First-principles data

Within r2SCAN, Cl substituting for Ru at the Σ7 (321)[$\bar{1}$11] symmetric tilt grain boundary in CsCl-type RuAl (one solute atom per 1.00 nm²) (remark: not checked against measurements; the host has moments that may be an artifact) is found to have a Δ(2γ_int) per solute atom in the Rice-Wang model, solute in the as-cleaved position (negative = embrittling) of -3.04 eV, a change in ideal work of separation per area, solute remaining where cleavage leaves it of -0.49 J m⁻² and a surface segregation energy from a substitutional site in bulk RuAl, solute left at its as-cleaved site (negative if bound) of -4.69 eV.

Within rev-vdW-DF2, Al(CH3)3 adsorbed on Mo(110) precovered with 7.1 CH3 per nm² (1.12 nm² cell) (remark: a rough estimate, and no saddle; the path's top lies elsewhere) is found to have an energy cost of forcing the molecule through the layer, with respect to the gas of 0.41 eV.

the reaction Ti(cyclo[CCHCHCHCH])* → Ti* + cyclo[CCHCHCHCH]* on Si-terminated TiSi(210) (axes b < c < a) was studied in rev-vdW-DF2, where its breaking Ti-C bond distance at the TS equals 2.85 Å, its modulus of the imaginary harmonic frequency of the transition structure on a rigid slab equals 67 cm⁻¹, its Q$_{ads}$^TS (Bader, net) equals -0.68 e and its zero-point energy contribution to the forward activation barrier equals 0.00 eV.

The reaction HfCl3* + F* → Hf vacancy + HfFCl3(g) at a top Hf atom (originally bonded to 5 F and 1 O) on amorphous HfO$_{2}$ film surface carrying 6.7 fluorine atoms per nm² (1.19 nm² cell) was studied in HSE06-D3(BJ)//r2SCAN+rVV10 (remark: not checked against measurements; a state may be metastable; one patch of a glass that a learned potential made; the surface is metastable, as it has a lower form), where its E$_{des}$(etch product) equals 4.05 eV.